DFT results

## Li4TiSnO6 in C2/m
rigid-ion Morse (force field) results
remark: doubtful: the cell and its end members may not have kept one structure
ΔE_mix vs. Cmmm Li₂SnO₃ and Cmmm Li₂TiO₃: -0.404 meV/atom